Nb5VMo2 [C2] by PBEsol => V–neighbour distance averaged over the 8 closest atoms 2.764 Å, Nb–neighbour distance averaged over the 8 closest atoms 2.787 Å
Ta₆V₂CrCo₃ [Immm] by r2SCAN (remark: doubtful) => V–neighbour distance averaged over the 8 closest atoms 2.686 Å